First-principles data

Within r²SCAN, monoclinic GaScY₆N₈ [No. 10] (-1.5% biaxial strain parallel to (001)) is found to have a cell parameter a of 5.819 Å, a unit-cell edge length b of 3.321 Å, a c-axis lattice parameter of 11.19 Å, a theoretical density of 5.915 g/cm^3, an average nearest-neighbor distance of 2.336 Å and a shortest Sc–neighbor distance in the first coordination shell of 2.274 Å.

Within r2SCAN+D3(BJ), orthorhombic SnZrTe₄ [No. 36] (uniaxially strained by +2.25% along [010], zero transverse strain) is found to have a strain-induced change in total energy of 1.200 meV per atom and a σ_uniaxial (tensile > 0) of 0.540 GPa.

monoclinic Cu₄Y₄Se₃STe₄ [No. 6] was studied in r2SCAN+SOC (remark: doubtful: it includes the strain energy of another functional's geometry), where its formation enthalpy equals -1.22 eV atom⁻¹.

Within r2SCAN-L, Ni2PdIn2 [P3m1] is found to have a N(E) within ~0.2 eV of E_F of 0.559 states/eV per atom.

TaPt3 [Pm-3m] (-1% biaxial strain in the (110) plane) was studied in EAM (force field), where its strain-induced change in total energy equals 1.853 meV per atom and its average of the two in-plane principal stresses (tension taken as positive) equals -1.854 GPa.

Within PBEsol+SOC, monoclinic IrNi₃Co₄ [No. 10] is found to have a N(E) within ~0.2 eV of E_F of 1.196 states/eV per atom, a max. atomic spin moment m_s of 1.754 μB and a max. abs. orbital moment on a single atom of 0.081 μB.

Within r2SCAN+D3(BJ), monoclinic W₃SSe₅ [No. 8] is found to have a formation enthalpy of -0.67 eV atom⁻¹.

Within HSE, hexagonal TiMoV₂N₄ [No. 187] (at the lattice parameters of V₂MoCrN₄) is found to have a calculated E_gap of 0.00 eV.

Within GGA-PBEsol, Ta4AlSn [I422] is found to have a C33 of 301.0 GPa, a C44 of 106.9 GPa, a Poisson's ratio (Voigt–Reuss–Hill average) of 0.313, a longitudinal wave velocity of the polycrystalline aggregate of 4.657 km/s, a polycrystalline transverse sound velocity of 2.430 km/s and a θ_D from elastic constants of 309.2 K.

Within r²SCAN, tetragonal In₂Ta₃Zr₃ [No. 107] is found to have a N(E) within ~0.2 eV of E_F of 0.744 states/eV per atom, a VRH shear modulus G of 54.79 GPa, a Young's modulus E in the Hill approximation of 143.4 GPa, a C11 of 227.0 GPa, a C12 of 69.58 GPa and a C13 of 98.91 GPa.

monoclinic PdIr₅ [No. 6] (external pressure of 4 GPa) was studied in r²SCAN, where its N(E) within ~0.2 eV of E_F equals 1.252 states/eV per atom.

tetragonal ruthenium dioxide [No. 136] (under +4.5% shear between [100] and [001]) was studied in OFR2, where its N(E) within ~0.2 eV of E_F equals 0.555 states/eV per atom, its strain-induced change in total energy equals 7.442 meV per atom and its shear stress τ equals 5.132 GPa.

orthorhombic manganese tetraboride [No. 58] was studied in vdW-DF2, where its net spin moment equals 0.11 Bohr magnetons per atom.

Within optB88-vdW, orthorhombic Sn₃Cu₂AuPd₆ [No. 47] (-0.75% biaxial strain parallel to (010)) is found to have a N(E) within ~0.4 eV of E_F of 0.453 states/eV per atom.

NaInHfF6 [P312] was studied in BLYP, where its calculated E_gap equals 4.60 eV.

monoclinic Cu₂AgRu [No. 10] was studied in GGA-PBEsol, where its average Ru-site bond length (12 nearest neighbors) equals 2.668 Å.

rhombohedral Cd₃BeS₂Se₂ [No. 160] was studied in GGA-PBEsol, where its electron band mass equals 0.11 m_0.

Within r²SCAN, tetragonal Ru₃V₅ [No. 123] is found to have a N(E) within ~0.2 eV of E_F of 1.042 states/eV per atom.

cubic CsPbCl3 [Pm-3m] was studied in GGA-PBEsol, where its directional harmonic mean hole mass ⟨1/m_h*⟩⁻¹ equals 0.177 m_0.

Within r2SCAN+rVV10, orthorhombic fluorine [No. 69] (external pressure of 4 GPa) (remark: doubtful) is found to have a directional harmonic mean hole mass ⟨1/m_h*⟩⁻¹ of 2.713 m_0.

orthorhombic SnGe₅Pb₂ [No. 25] was studied in GGA-PBEsol, where its cell volume per atom equals 28.4 A^3/atom.

orthorhombic C₂H₆Cl₅SeTa [No. 36] (under +1.12% shear between [001] and [100]) was studied in r2SCAN+D3(BJ) (remark: doubtful: the cell may not be fully relaxed), where its electron band mass equals 4.93 m_0.

tetragonal Sr₂Ba₂Se₃Te [No. 139] (external pressure of 4 GPa) was studied in HSE, where its calculated E_gap equals 2.42 eV.

MgGeAs2 [I-42d] was studied in GGA-PBEsol, where its optical absorption threshold at 10 per micron equals 1.595 eV, its R at 589 nm equals 41.81 %, its index of refraction at 589 nm equals 3.843, its optical extinction coefficient at a wavelength of 589 nm equals 1.722, its index of refraction at 193 nm equals 1.294 and its optical extinction coefficient at a wavelength of 193 nm equals 2.428.